| compound | case | functional | remark | result |
|---|---|---|---|---|
| gas-phase reaction Se(NiPr2)2 → Se(NiPr2) + NiPr2 | - | a collision-limit estimate on ωB97M-V//PBE0-D3(BJ) | not checked against measurements | log10 of the upper-bound first-order rate constant (s⁻¹) in the high-pressure limit at 200 °C 3.5; log10 of the upper-bound first-order rate constant (s⁻¹) in the high-pressure limit at 300 °C 6.5; log10 of the upper-bound first-order rate constant (s⁻¹) in the high-pressure limit at 400 °C 8.6 |
| Si–H bond cleavage by aqueous H3PO4 in Si(OSiH3)3-H (a cluster model of the native oxide on Si) | 3 additional explicit H₂O, etchant at 1 mol L⁻¹, associative reaction path | ωB97M-V/SMD//B3LYP-D4 | this method missed its lab check | E_elec(RC) rel. to isolated reactants -33.2 kJ mol⁻¹; electronic energy of TS1 (Si–O bond formation and H transfer) relative to the separated reactants -3.2 kJ mol⁻¹; relative electronic energy of the adduct intermediate (separated reactants set to zero) -8.8 kJ mol⁻¹; electronic energy of TS2 (Si–H bond cleavage and H transfer) relative to separated reactants 44.0 kJ mol⁻¹; electronic energy of the product complex relative to the isolated reactants -111.0 kJ mol⁻¹ |
| MoCl5 on bare alpha-Al2O3(0001) | coverage 0.73 per nm², reacted: split into MoCl4 (on Al and O) and Cl (on Al), 1 Mo-Cl bond opened | HSE06-D3//r²SCAN+rVV10 | not checked against measurements; other products may be lower | E_ads for reactive adsorption from the gas phase (negative if exothermic) -3.30 eV |
| S at the symmetric Σ11 (332)[1-10] tilt GB in face-centered cubic Cu | interstitial impurity, 0.83 impurity atoms per nm² | LAK + Landauer transport | the same calculation in r2SCAN missed its lab check on pure metals' clean boundaries; may not be converged | solute contribution to the specific grain boundary resistance 0.099 fΩ m²; areal resistance 0.285 fΩ m²; ⟨R⟩, average electron reflection probability 24.2 %; Landauer conductance per unit area 0.8486 ×10¹⁵ S/m² |
| a shorted capacitor of wurtzite Al0.67Sc0.33N (0001) between Al(111) electrodes | 8 cation planes thick, ordered alloy with zigzag chains of the rarer cation, fcc Al strained to fit the film, abrupt single-domain model, with 1/3 O added for each outermost cation at its top interface, at the bottom electrode | r²SCAN+rVV10 | this method missed its lab check; an electrode reconstructed; includes any change in the interface's bonding | change in electron Schottky barrier height on polarization reversal (P away from minus toward the electrode) -0.12 eV; change in electron Schottky barrier height on polarization reversal, scaled to a thick film (P away from minus toward the electrode) -0.12 eV; effective screening length λ_eff -0.005 Å |
| polar dissociation of an isolated CHBr2 molecule to CHBr⁺ and Br⁻ by electron impact | - | ωB97M-V//ωB97X-D3(BJ) | not checked against measurements | thermochemical onset at 0 K 8.67 eV |
| interstitial H in amorphous In-Ga-Zn oxide (In:Ga:Zn = 1:1:2) | - | HSE06 | a learned potential made the glass; not checked against measurements; the RPA puts such levels lower in energy; some of its traps are shallow in r2SCAN, and may ionise in a larger cell | SD over samples of the (+1/-1) charge-transition level between the most stable sites of each charge 0.20 eV |
| non-crystalline Ga-Zn oxide of metal composition Ga:Zn = 1:2 | Zn atom (neighbours O at 1.95, 1.96, 2.02 and 2.10 Å; H at 1.86 Å; nearest metal Zn at 2.88 Å; 1.86 Å from the defect) at interstitial H (charge 0; as H on metal; nearest metals Zn at 1.9 Å, Zn at 1.9 Å, Zn at 2.8 Å, Ga at 2.9 Å and Ga at 3.4 Å) | r2SCAN | a learned potential made the glass; the structure isn't a minimum in HSE06; this form is never the stable one in HSE06 | atomic s spin population ρs in the PAW sphere -0.008 electrons; p spin population ρp inside the atom's PAW sphere 0.003 electrons; d-projected spin population within the atomic PAW sphere 0.051 electrons |
| AlH2(N(CH3)3)* → AlH(N(CH3)3)* + H* on Al/Ir-terminated IrAl(110) | - | rev-vdW-DF2 | this method puts whole depositions too far uphill; a bond is so stretched that an adsorbate may be little more than its pieces | energy change of the surface reaction, each species adsorbed on its own -0.18 eV |
| an O vacancy near the interface of amorphous Al2O3 on amorphous InGa3Zn2O8 | 4.0 Å into the amorphous InGa3Zn2O8 from interface 1, at a site bonded to 2 Ga + 1 In | HSE06 | one site in one model; a metastable level; the glass itself may hold the carrier; this method missed its lab check; includes rebonding | Franck–Condon (vertical) transition level from charge +1 to 0, above Ev of a-InGa3Zn2O8 3.35 eV; E_rel (q: +1 → 0, after the vertical transition) 1.20 eV; Franck–Condon (vertical) transition level from charge 0 to +1, above Ev of a-InGa3Zn2O8 0.62 eV; E_rel (q: 0 → +1, after the vertical transition) 1.52 eV; 1D configuration coordinate offset ΔQ, charge states +1/0 8.4 amu^½ Å |
| wurtzite AlN with O on 6.25% of the anion sites and compensating vacancies on 2.08% of the cation sites | (0001) film at +3% biaxial strain, Al47N45O3 cell, single domain | r2SCAN | not checked against measurements | elastic tensor component C11 337 GPa; elastic tensor component C12 92 GPa; elastic tensor component C13 102 GPa; elastic tensor component C33 277 GPa; elastic tensor component C44 127 GPa |
| O vacancy near the interface of Hf0.5Zr0.5O2/SiO2 on the (001) surface of Si | 0.4 Å into the amorphous SiO2 from interface 3, the second interface of SiO2 with Hf0.5Zr0.5O2, at a site bonded to 1 Hf + 1 Si + 1 Zr, Fermi level at the VBM of Si, against O2 molecules | HISS | one site in one model; not checked against measurements | defect formation energy in charge state 0 5.92 eV |
| low-density amorphous structure of InGaZnO4 at 4.75 grams per cubic centimetre | Zn atom (bonded to 4 O; to 5 O without the defect; 2.50 Å from the defect) at an O vacancy (charge 0; the missing O was bonded to 1 In, 2 Ga and 1 Zn; nearest metals Ga at 1.6 Å, In at 2.1 Å, Ga at 2.2 Å, Zn at 2.5 Å and Ga at 2.9 Å) | r2SCAN | such values missed their lab check; a learned potential made the glass | ⁶⁷Zn quadrupole coupling constant (C_Q) -23.3 MHz; η (EFG) 0.29 |
| clean Si(001)-(2×1) | reaction Ge2H6(g) → Ge2H5* + H* (dissociative adsorption) at the two atoms of one dimer (bare Si and bare Si), cell cross-section 2.36 nm² parallel to the surface | transition-state theory on rev-vdW-DF2//r²SCAN+rVV10 | r2SCAN+rVV10 missed its lab check on barriers | log10 r (r in s⁻¹ per free site), from the gas phase at 1 Torr and 400 °C 3.4; log10 r (r in s⁻¹ per free site), from the gas phase at 1 Torr and 600 °C 2.9; log10 r (r in s⁻¹ per free site), from the gas phase at 1 Torr and 800 °C 2.7; log10 r (r in s⁻¹ per free site), from the gas phase at 1 Torr and 1000 °C 2.5; log10 k (s⁻¹) for barrier crossing from the adsorbed state, 400 °C 9.9; log10 k (s⁻¹) for barrier crossing from the adsorbed state, 600 °C 10.3 |
| the reaction Ir(hfac)(CO)* → Ir(hfac)* + CO* on Ir(111) | hfac: hexafluoroacetylacetonate | rev-vdW-DF2 | this method puts whole depositions too far uphill | energy change of the surface reaction, each species adsorbed on its own -0.08 eV |
| non-crystalline In-Ga oxide of metal composition In:Ga = 1:1 | In atom (bonded to 6 O; 3.30 Å from the defect) at an O vacancy holding two H (charge 0; as two H on metals; the missing O was bonded to 1 In and 2 Ga; nearest metals Ga at 1.8 Å, In at 2.1 Å, Ga at 2.9 Å, Ga at 3.0 Å and Ga at 3.3 Å) | HSE06 on r²SCAN geometries | such values missed their lab check, which had only other elements; a learned potential made the glass; includes a lasting rearrangement of the glass | ¹¹⁵In C_Q 290 MHz |